Simulation summary

InGaS2 in I222; PET-MAD-S 1.6 (machine-learned potential); formation enthalpy -0.58 eV/atom
In<sub>8</sub>P<sub>2</sub>As<sub>3</sub>Sb<sub>3</sub> in P3m1, trigonal; PBEsol+D3(BJ) (remark: doubtful: it includes the strain energy of another functional's geometry); formation enthalpy -0.01 eV/atom